{"formula": "Ir", "sg": "Fm-3m", "case": "cleavage through a sheet of Os on Ir sites in the (111) plane, 3.91 Os per nm² or 1 per 4 primitive cells of the plane, neutral cell, cut between atomic planes 2.22 Å apart", "xc": "PBEsol on rescaled r2SCAN geometries", "remark": "the same calculation in r2SCAN missed its lab check", "segregation energy per Os atom from the bulk to the relaxed fracture surface (negative for an embrittler) [eV]": 0.28, "relative change in relaxed work of separation with respect to the pure crystal [%]": 3.4}